DFT results

Co7Cu3 [P-6m2], Ag substituting for Cu (site 2 of 2), 16.7% Ag | r²SCAN | density of states within about 0.4 eV of the Fermi level: 0.682 states/eV per atom | spin polarisation near the Fermi level: -60.90 % | net spin moment of the cell: 24.11 μB | largest spin moment on one atom: 1.847 μB
Al2RhLa, (001) thin film, ~11 Å thick, indexed on the ordered crystal's axes, outermost Al replaced by In | GGA-PBEsol | mean distance to the nearest neighbour: 2.638 Å | height between the outermost atoms: 10.38 Å | distance from a replaced site to the nearest atom of the rest of the film: 2.748 Å
BiNiAu [#216], neutral Bi monovacancy, 24-site supercell, all Δμ = 0 relative to the elemental phases | LAK (remark: doubtful: it includes the strain energy of another functional's geometry) | defect formation energy: 1.03 eV
Ga6P2As3Sb [#8], (010) face, 17.9 Å thick | HSE | electron affinity: 3.63 eV